HfIr (No. 123)
functional: BLYP
second-order elastic constant C$_{44}$: 50.54 GPa

Ag$_{3}$TlZrS$_{4}$ (No. 215)
functional: DFT (r2SCAN)
second-order elastic constant C$_{44}$: 1.15 GPa
ν$_{H}$: 0.439
v$_{L}$ (polycrystal): 2.911 km s⁻¹
aggregate shear-wave velocity V$_{S}$: 0.963 km s⁻¹
elastic-constant Debye temperature T$_{D}$: 108.2 K

RuRhCo$_{2}$Al$_{4}$ (No. 139)
functional: SevenNet-l3i5 (machine-learned potential)
second-order elastic constant C$_{44}$: 91.69 GPa
ν$_{H}$: 0.322
v$_{L}$ (polycrystal): 6.639 km s⁻¹
aggregate shear-wave velocity V$_{S}$: 3.405 km s⁻¹
elastic-constant Debye temperature T$_{D}$: 487.4 K

In4SnSb2Se (I-42m)
functional: MACE-MPA-0 (machine-learned potential)
second-order elastic constant C$_{44}$: 19.72 GPa
ν$_{H}$: 0.329
v$_{L}$ (polycrystal): 3.351 km s⁻¹
aggregate shear-wave velocity V$_{S}$: 1.690 km s⁻¹
elastic-constant Debye temperature T$_{D}$: 172.9 K

Ta$_{5}$WMo$_{4}$ (No. 123)
functional: MACE-MPA-0 (machine-learned potential)
second-order elastic constant C$_{44}$: 53.17 GPa
ν$_{H}$: 0.367
v$_{L}$ (polycrystal): 5.156 km s⁻¹
aggregate shear-wave velocity V$_{S}$: 2.360 km s⁻¹
elastic-constant Debye temperature T$_{D}$: 308.4 K

NbRu2Zn (Fm-3m)
functional: hybrid DFT (HSE06)
second-order elastic constant C$_{44}$: 115.9 GPa
ν$_{H}$: 0.320
v$_{L}$ (polycrystal): 5.995 km s⁻¹
aggregate shear-wave velocity V$_{S}$: 3.085 km s⁻¹
elastic-constant Debye temperature T$_{D}$: 423.0 K

Hf$_{3}$Zr$_{3}$GeSi$_{2}$ (No. 189)
functional: PET-OMat-S (machine-learned potential)
second-order elastic constant C$_{44}$: 75.96 GPa
ν$_{H}$: 0.302
v$_{L}$ (polycrystal): 4.850 km s⁻¹
aggregate shear-wave velocity V$_{S}$: 2.584 km s⁻¹
elastic-constant Debye temperature T$_{D}$: 318.9 K

Pt$_{3}$CuAl$_{3}$ (No. 160)
functional: SevenNet-0 (machine-learned potential)
second-order elastic constant C$_{44}$: 31.16 GPa
ν$_{H}$: 0.400
v$_{L}$ (polycrystal): 4.458 km s⁻¹
aggregate shear-wave velocity V$_{S}$: 1.821 km s⁻¹
elastic-constant Debye temperature T$_{D}$: 247.2 K

Cu (Fm-3m)
functional: AM05
second-order elastic constant C$_{44}$: 100.8 GPa
ν$_{H}$: 0.338
v$_{L}$ (polycrystal): 5.264 km s⁻¹
aggregate shear-wave velocity V$_{S}$: 2.604 km s⁻¹
elastic-constant Debye temperature T$_{D}$: 389.1 K
experimental value: C44 75 GPa (from elastic measurements), Poisson's ratio 0.35 (fcc, 293 K), longitudinal speed of sound 4700 m/s (typical value), transverse speed of sound 2.26 km/s (293 K, isotropic solid), Debye temperature 340 K (approximate value)

Heusler LuNi2Sn (Fm-3m), on the lattice of UNi2Sn
functional: DFT-PBEsol
second-order elastic constant C$_{44}$: 35.65 GPa
highest spin moment of any atom: 0.000 μB
ν$_{H}$: 0.360
v$_{L}$ (polycrystal): 3.925 km s⁻¹
aggregate shear-wave velocity V$_{S}$: 1.836 km s⁻¹
elastic-constant Debye temperature T$_{D}$: 243.1 K

NaLi2Rh3Te6 (R-3)
functional: DFT-PBEsol
second-order elastic constant C$_{44}$: 23.94 GPa
ν$_{H}$: 0.269
v$_{L}$ (polycrystal): 3.413 km s⁻¹
aggregate shear-wave velocity V$_{S}$: 1.919 km s⁻¹
elastic-constant Debye temperature T$_{D}$: 224.8 K

CsRbO$_{8}$BrCl (No. 160)
functional: MACE-MPA-0+D3(BJ) (machine-learned potential)
second-order elastic constant C$_{44}$: 5.61 GPa
ν$_{H}$: 0.385
v$_{L}$ (polycrystal): 2.489 km s⁻¹
aggregate shear-wave velocity V$_{S}$: 1.078 km s⁻¹
elastic-constant Debye temperature T$_{D}$: 135.3 K

MnV$_{5}$Cr$_{2}$ (No. 139)
functional: DFT-PBEsol
second-order elastic constant C$_{44}$: 31.67 GPa

AgIn$_{3}$As$_{2}$S$_{2}$ (No. 115)
functional: DFT (LDA)
second-order elastic constant C$_{44}$: 25.95 GPa
ν$_{H}$: 0.355
v$_{L}$ (polycrystal): 4.109 km s⁻¹
aggregate shear-wave velocity V$_{S}$: 1.950 km s⁻¹
elastic-constant Debye temperature T$_{D}$: 222.6 K

SrPdPO$_{6}$ (No. 149)
functional: DFT (r2SCAN)
second-order elastic constant C$_{44}$: 46.02 GPa
ν$_{H}$: 0.303
v$_{L}$ (polycrystal): 6.431 km s⁻¹
aggregate shear-wave velocity V$_{S}$: 3.417 km s⁻¹
elastic-constant Debye temperature T$_{D}$: 490.8 K

B$_{2}$PAs (No. 122)
functional: PET-MAD-S 1.6 (machine-learned potential)
second-order elastic constant C$_{44}$: 163.9 GPa
ν$_{H}$: 0.146
empirical Vickers hardness estimate: 20.78 GPa
v$_{L}$ (polycrystal): 8.897 km s⁻¹
aggregate shear-wave velocity V$_{S}$: 5.726 km s⁻¹
elastic-constant Debye temperature T$_{D}$: 804.1 K

Sr$_{3}$Mg$_{4}$Y (No. 123)
functional: SevenNet-l3i5 (machine-learned potential)
second-order elastic constant C$_{44}$: 16.64 GPa
ν$_{H}$: 0.321
v$_{L}$ (polycrystal): 3.815 km s⁻¹
aggregate shear-wave velocity V$_{S}$: 1.959 km s⁻¹
elastic-constant Debye temperature T$_{D}$: 201.0 K

Co4NiAl5 (P4/mmm)
functional: EAM (force field)
second-order elastic constant C$_{44}$: 70.00 GPa
ν$_{H}$: 0.394
v$_{L}$ (polycrystal): 5.465 km s⁻¹
aggregate shear-wave velocity V$_{S}$: 2.286 km s⁻¹
elastic-constant Debye temperature T$_{D}$: 326.4 K

Mg$_{3}$La$_{4}$Ag (No. 123)
functional: PET-MAD-S 1.6 (machine-learned potential)
second-order elastic constant C$_{44}$: 20.34 GPa
ν$_{H}$: 0.385

TiZr$_{2}$CrN$_{4}$ (No. 160)
functional: PET-OMat-S (machine-learned potential)
second-order elastic constant C$_{44}$: 160.7 GPa
ν$_{H}$: 0.244
v$_{L}$ (polycrystal): 7.964 km s⁻¹
aggregate shear-wave velocity V$_{S}$: 4.634 km s⁻¹
elastic-constant Debye temperature T$_{D}$: 696.4 K

TiCoP (F-43m)
functional: DFT-PBEsol
second-order elastic constant C$_{44}$: 119.1 GPa
ν$_{H}$: 0.267
v$_{L}$ (polycrystal): 7.726 km s⁻¹
aggregate shear-wave velocity V$_{S}$: 4.356 km s⁻¹
elastic-constant Debye temperature T$_{D}$: 613.0 K

Ni$_{9}$ZnBi$_{2}$ (No. 123)
functional: SevenNet-0 (machine-learned potential)
second-order elastic constant C$_{44}$: 56.76 GPa
ν$_{H}$: 0.343
v$_{L}$ (polycrystal): 4.411 km s⁻¹
aggregate shear-wave velocity V$_{S}$: 2.155 km s⁻¹
elastic-constant Debye temperature T$_{D}$: 305.9 K

Co5NiCu (I4mm)
functional: SevenNet-0 (machine-learned potential)
second-order elastic constant C$_{44}$: 69.13 GPa
ν$_{H}$: 0.374
v$_{L}$ (polycrystal): 5.495 km s⁻¹
aggregate shear-wave velocity V$_{S}$: 2.462 km s⁻¹
elastic-constant Debye temperature T$_{D}$: 370.6 K

MgRuCo2C (P4/mmm)
functional: DFT (LDA)
remark: doubtful
second-order elastic constant C$_{44}$: 112.9 GPa
ν$_{H}$: 0.258
v$_{L}$ (polycrystal): 7.440 km s⁻¹
aggregate shear-wave velocity V$_{S}$: 4.251 km s⁻¹
elastic-constant Debye temperature T$_{D}$: 633.9 K

MgTa$_{4}$InC$_{2}$ (No. 187)
functional: PET-OMat-S (machine-learned potential)
second-order elastic constant C$_{44}$: 79.02 GPa
ν$_{H}$: 0.240
v$_{L}$ (polycrystal): 4.713 km s⁻¹
aggregate shear-wave velocity V$_{S}$: 2.756 km s⁻¹
elastic-constant Debye temperature T$_{D}$: 361.7 K

Sc$_{6}$TaO$_{12}$ (No. 148)
functional: MACE-MPA-0 (machine-learned potential)
second-order elastic constant C$_{44}$: 76.48 GPa
ν$_{H}$: 0.309
v$_{L}$ (polycrystal): 7.312 km s⁻¹
aggregate shear-wave velocity V$_{S}$: 3.846 km s⁻¹
elastic-constant Debye temperature T$_{D}$: 561.7 K

KYIn$_{2}$I$_{6}$ (No. 146)
functional: SevenNet-l3i5 (machine-learned potential)
second-order elastic constant C$_{44}$: 3.40 GPa
ν$_{H}$: 0.323
v$_{L}$ (polycrystal): 1.399 km s⁻¹
aggregate shear-wave velocity V$_{S}$: 0.715 km s⁻¹
elastic-constant Debye temperature T$_{D}$: 63.97 K

IrIn$_{2}$ (No. 225)
functional: BEEF-vdW
second-order elastic constant C$_{44}$: 31.50 GPa
ν$_{H}$: 0.357
v$_{L}$ (polycrystal): 3.633 km s⁻¹
aggregate shear-wave velocity V$_{S}$: 1.713 km s⁻¹
elastic-constant Debye temperature T$_{D}$: 203.5 K

Be$_{2}$CuScTe$_{4}$ (No. 121), at the lattice parameters of Be$_{2}$CuGaTe$_{4}$
functional: SevenNet-l3i5 (machine-learned potential)
second-order elastic constant C$_{44}$: 22.11 GPa
ν$_{H}$: 0.378
v$_{L}$ (polycrystal): 3.919 km s⁻¹
aggregate shear-wave velocity V$_{S}$: 1.738 km s⁻¹
elastic-constant Debye temperature T$_{D}$: 197.9 K

Ga$_{4}$BAs$_{4}$Sb (No. 160)
functional: MACE-MPA-0 (machine-learned potential)
second-order elastic constant C$_{44}$: 29.07 GPa
ν$_{H}$: 0.297
empirical Vickers hardness estimate: 4.673 GPa
v$_{L}$ (polycrystal): 4.551 km s⁻¹
aggregate shear-wave velocity V$_{S}$: 2.447 km s⁻¹
elastic-constant Debye temperature T$_{D}$: 286.7 K

YGaN$_{2}$ (No. 156), at the lattice parameters of InGaN$_{2}$
functional: PET-OMAD-S (machine-learned potential)
second-order elastic constant C$_{44}$: 4.83 GPa
ν$_{H}$: 0.450

In2AlN2Sb (P-3m1)
functional: PET-OMat-S (machine-learned potential)
second-order elastic constant C$_{44}$: 1.36 GPa
ν$_{H}$: 0.422